DFT results

With a mean-field microkinetic model on rev-vdW-DF2 (worse than guessing on published processes), we obtain for thermal ALD of Ir on Ir(111) using IrH(PF<sub>3</sub>)<sub>4</sub> and O<sub>2</sub> (doses: 10 Pa for 2 s then 100 Pa for 10 s, with 5 s purges) (remark: this model missed its lab check; self-limited growth) a net Ir atom uptake per ALD cycle at 100 °C of 3.6 atoms/nm² and a net Ir atom uptake per ALD cycle at 300 °C of 2.4 atoms/nm².